DFT results

Q: What does DD-PBE0 on HSE06 geometries give for a nearest-neighbor Zr(Y)–Zr(Y) pair in cubic yttria in Ia-3 (charge -1, spin 1/2, on the Y site with 6 O at a mean 2.28 Å and the Y site with 6 O at a mean 2.28 Å, about C1 symmetry, nucleus: Zr with 6 O at 2.16 to 2.26 Å, part of the defect and with the most spin)?
A: The Voronoi atomic spin population ρ is 0.457 electrons.

Task: estimate the DD-PBE0 on HSE06 geometries result for a nearest-neighbor Ge(Si)–Cu(i) pair in diamond cubic silicon in Fd-3m (charge 0, spin 1/2, about C2v symmetry, nucleus: Si with 4 Si at 2.35 Å, 4.77 Å from the atom with the most spin, mean of 2 alike) (remark: probably depends on the cell's size).
Answer: Voronoi atomic spin population ρ 0.028 electrons

Task: estimate the DD-PBE0 on HSE06 geometries result for a nearest-neighbor Ga(Hf)–Ta(Hf) pair in ordered Hf0.5Zr0.5O2 in Pc (polar orthorhombic phase, Hf and Zr in alternate (001) planes, charge -1, spin 1/2, about C1 symmetry, nucleus: Ta with 7 O at 1.98 to 2.33 Å, part of the defect and with the most spin).
Answer: Voronoi atomic spin population ρ 0.680 electrons

Q: What does r2SCAN on HSE06 geometries give for a nearest-neighbor P(Si)–v(Si) pair in 3C-silicon carbide in F-43m (3C polytype, charge -1, spin 1, about Cs symmetry, nucleus: P with 4 C at 1.70 to 1.85 Å, part of the defect, 3.71 Å from the atom with the most spin)?
A: The Voronoi atomic spin population ρ is -0.002 electrons.